First-principles data

Compound; Space group; Method; Electronic band gap at the r2SCAN level without SOC [eV]
Fr2RbBr3; P-3m1; r2SCAN; 4.60